First-principles data

GGA-PBEsol run on bcc strontium finished: average DOS within approximately ±0.2 eV of the Fermi level = 1.142 states/eV per atom, mean carrier speed at the Fermi energy = 2.852 10⁵ m/s, Hill shear modulus = 7.05 GPa, Young's modulus E in the Hill approximation = 17.86 GPa, C11 = 15.41 GPa, C12 = 11.39 GPa; vs lab value: Sr (Fm-3m): shear modulus = 6.03 GPa; Sr (fcc, Fm-3m): Young's modulus = 15.69 GPa
GGA-PBE run on Nb3Se4, sheet, on the lattice of Bi3Se4 finished: average DOS within approximately ±0.2 eV of the Fermi level = 0.923 states/eV per atom